Task: estimate the PBEsol+D3(BJ) result for a nanosheet of strontium dithionate (#146) (thickness of 3 layers) (remark: doubtful: the cells may differ in a second way, such as a distortion that only some of them made, so their differences needn't come from the stated change).
Answer: calculated energy band gap 5.71 eV

Task: estimate the HSE12s result for the (100) surface of CaMnFeGe2 (I-4m2) (3.9 Å film).
Answer: calculated energy band gap 0.00 eV

Q: What does HSEsol give for a slab cut parallel to the (110) plane of Mg3RhCu2 (thickness ~9 Å, Ag replacing the outermost Mg atoms)?
A: The calculated energy band gap is 0.00 eV.

Q: What does HSEsol give for the (110) surface of MoRh2Zn (P4/mmm) (3.9 Å film)?
A: The calculated energy band gap is 0.00 eV.

Q: What does r2SCAN+D3(BJ) give for Sc2GeBr2 (#12) (remark: doubtful: the gap is so narrow that the bands may be crossed or inverted)?
A: The calculated energy band gap is 0.10 eV.

Task: estimate the HSEsol+SOC result for the (101) surface of NbPt3Al2 (P4/mmm) (10.9 Å film).
Answer: calculated energy band gap 0.00 eV

Q: What does PBEsol give for a (001)-oriented surface of PtAu5Cu6 (#71) (thickness t = 5.9 Å)?
A: The calculated energy band gap is 0.00 eV.

Q: What does HSE06 give for a (110)-oriented surface of Na2Tl3Br5 (#12) (thickness t = 8.4 Å)?
A: The calculated energy band gap is 3.92 eV.